Calculated properties

| Formula | Symmetry | Method | Formation energy per atom [eV per atom] | lab value |
|---|---|---|---|---|
| Ca3V2O8 | Cmce | hybrid DFT (HSE06) | -2.89 | Ca3V2O8 (R3c): formation enthalpy = -3782.5 kJ/mol (298 K) |